First-principles data

At the harmonic transition-state theory on rev-vdW-DF2 level, the reaction Mo(CH2CHCHCH2)3* → Mo(CH2CHCHCH2)2* + CH2CHCHCH2* on Mo(110) precovered with 1.7 CH2CHCHCH2 per nm² (1.75 nm² cell) (remark: this method missed its lab check on clean surfaces' barriers; the barrier may be far too high, as the path may not begin at the reactant's lowest pose; a lower path, on which other bonds change too, may exist; any barrier to entering the layer is left out; only an estimate, as no saddle converged; may be too fast, as any rise to the separated fragments isn't counted) shows a common logarithm of the reaction probability per surface collision from the gas phase at 300 °C, layer blocking not included of 0.0.